Within r2SCAN+rVV10, Ca3In2As4 (Pnnm) is found to have a bulk modulus B of 51 GPa.
Within r2SCAN meta-GGA, Ca2Rh12Ge7 (P-6, #174) is found to have a formation enthalpy of -0.67 eV/atom.